DFT results

We ran DFT-r2SCAN on an O atom (bonded to 2 In and 2 Ga; to 2 In and 1 Ga without the defect; 3.12 Å from the defect) at interstitial H (charge -1; as a hydroxyl; nearest metals Ga at 2.3 Å, Ga at 2.6 Å, In at 2.7 Å, Ga at 2.8 Å and Ga at 3.1 Å) in amorphous In-Ga oxide (In:Ga = 1:5) (remark: not checked against measurements; a learned potential made the glass; metals trap two of the electrons, and in HSE06 such forms are almost never as stable as charge +1; without the cell's charged background, about 0.2 eV higher per unit of positive charge; with the core hole its sign may differ) and found that its initial-state O 1s core-level binding energy shift relative to the O average in the defect-free film is -0.39 eV and its initial-state ΔBE(O 1s) vs. the same atom without the defect is -0.56 eV. We ran DFT-HSE06 on a substitutional cadmium impurity in diamond-cubic Ge (at the measured lattice, charge 0, spin 1, about C3v symmetry, nucleus: Ge with 4 Ge at 2.44 to 2.46 Å, 2.44 Å from the atom with the most spin, mean of 6 alike) (remark: probably depends on the cell's size; sensitive to the k-mesh) and found that its Voronoi spin population of the atom is 0.035 electrons, its l = 1 component of the spin population in the atom's PAW sphere is 0.019 electrons and its d-projected spin magnetization within the atom's PAW sphere is 0.003 electrons. We ran DFT-HSE06 on a regular Si-Si bond with added S near the interface of SiO2 on Si0.75Ge0.25(001) strained to Si (1.6 Å into the Si0.75Ge0.25 from interface 1) (remark: one site in one model; shallow levels aren't counted) and found that its lowest-energy charge state over the entire Si0.75Ge0.25 bandgap is 0.00 e. When an O atom (bonded to 3 Ga at 1.86 to 2.00 Å) in amorphous In-Ga-O with In:Ga = 1:2 (defect-free, quenched sample 6) is calculated with LAK on r2SCAN geometries (remark: such values missed their lab check; a learned potential made the glass), the nuclear quadrupole coupling constant C_Q of ¹⁷O is 5.34 MHz. When an ordered monolayer of the phosphonic acid C11H26NO3P (R-PO(OH)2 → RPO3H* + ½ H2, R = 11-aminoundecyl) on adsorbate-free RuAl(110) (3.19 molecules per nm², 2 per cell) is calculated with rev-vdW-DF2 (remark: this kind of calculation missed its lab check; r2SCAN+rVV10's magnetism here may be an artefact), the monolayer height, measured from the uncoated surface's highest atom to the molecules' highest atom with H omitted is 11.3 Å. We ran r2SCAN+rVV10 on the reaction O-SiHMe2* + O3 → O-SiMe2(OOOH)* (oxidant's insertion; following O-H* + SiH2Me2 → O-SiHMe2* + H2; the grafted Si is bonded to one O of the surface) on alpha-cristobalite SiO2 (101) surface, single silanol coverage 4.9 /nm² (1.63 nm² cell) and found that its d_Si-O (new bond, final state) is 1.71 Å and its d_H-O (new bond, final state) is 0.97 Å. When an O atom (bonded to 4 In at 2.06 to 2.27 Å) in amorphous In-Ga-O with In:Ga = 3:1 (defect-free, quenched sample 5) is calculated with r2SCAN with semicore states (remark: such values missed their lab check; a learned potential made the glass), the nuclear quadrupole coupling constant C_Q of ¹⁷O is -1.58 MHz. When the recoil ejection of MoCl from the surface of monolayer of MoS2 with S replaced by Cl at 8.6 per nm² (kick along the outward normal to the group MoCl as a whole with ligands that it shared with its neighbours, which has 3 Mo-S, 2 Mo-Cl and 2 Cl-Mo bonds to the surface and whose Mo lies 1.97 Å below the highest atom, 1.40 nm² cell at 0 K, one trajectory after a recoil of 12.84 eV, the departing fragment being the kicked atoms with any ligands that hung on them, less any that have broken away) is calculated with r2SCAN molecular dynamics, the departing fragment's kinetic energy normal to the surface at 147.56 fs is 1.96 eV, the departing fragment's kinetic energy normal to the surface at 177.28 fs is 1.26 eV, the departing fragment's kinetic energy normal to the surface at 219.75 fs is 0.67 eV, the departing fragment's kinetic energy normal to the surface at 270.71 fs is 1.05 eV, the departing fragment's kinetic energy normal to the surface at 314.7 fs is 0.57 eV and the departing fragment's kinetic energy normal to the surface at 369.91 fs is 0.72 eV.